First-principles data

Within r²SCAN, NbGaF6 [No. 149] is found to have an elastic shear modulus of 3.3 GPa, a Young's modulus of 9.0 GPa, a Poisson's coefficient ν of 0.37, a D_calc of 3.25 g/cm^3, a hydrostatic bulk modulus of 9.2 GPa and a universal anisotropy index (5G_V/G_R + K_V/K_R − 6) of 11.

Within r²SCAN, PtNi2 [No. 62] is found to have a ρλ figure of merit along the worst transport axis of 9.49 ×10⁻¹⁶ Ω m² and a current spin polarization of 39 %.

CrScBr6 [No. 163] was studied in r2SCAN+U+rVV10, where its average spin moment per Cr atom including induced moments equals 3 Bohr magnetons.

Within r²SCAN, Li2HfTiIr2Ge2 [P-4m2] is found to have an E_f of -0.80 eV/atom.

CdPb2O2IBr [No. 8] was studied in r2SCAN+rVV10, where its 2p orbital population per O atom (occupied states) equals 5.0, its band center ε_2p − E_VBM of occupied O states equals -2.49 eV, its 5p orbital population per I atom (occupied states) equals 5.4, its band center ε_5p − E_VBM of occupied I states equals -1.78 eV, its 4p orbital population per Br atom (occupied states) equals 5.6 and its band center ε_4p − E_VBM of occupied Br states equals -2.30 eV.

Within r²SCAN, Co2Nb2Mg [No. 127] is found to have a partial DOS of Nb 4d states at E_F per eV and Nb atom of 0.52 and a partial DOS of Co 3d states at E_F per eV and Co atom of 0.42.

Bi5Pd3Ca2 [No. 36] was studied in r2SCAN+rVV10, where its plasma energy ħω_p equals 2.22 eV, its rms electron group velocity at E_F equals 3.67 ×10⁵ m/s, its product of electrical resistivity ρ and carrier mean free path λ equals 40.7 ×10⁻¹⁶ Ω m², its ω_p,min equals 1.67 eV, its highest plasma frequency ω_p in any direction equals 2.49 eV and its ρλ along the most favorable axis equals 33.3 ×10⁻¹⁶ Ω m².

Within r²SCAN, Os3PuB2 [No. 191] is found to have a 2p orbital population per B atom (occupied states) of 2.5 and an occupied B 2p band centre relative to E_F of -4.49 eV.

Lu3O4Br [Cmcm] was studied in r²SCAN, where its 4p orbital population per Br atom (occupied states) equals 5.4 and its band center ε_4p − E_VBM of occupied Br states equals -1.80 eV.

Within r2SCAN+U, NiMn2P3O12 [No. 5] is found to have a P–O nearest-neighbor distance of 1.50 Å, a Mn–O nearest-neighbor distance of 1.84 Å and a Ni–O nearest-neighbor distance of 2.05 Å.

C19H15NO4 [No. 2] was studied in r2SCAN+rVV10, where its E_f equals -0.21 eV/atom.

Zn3Mg9Ca [No. 12] was studied in r²SCAN, where its D(E_F) equals 0.35 per eV per atom.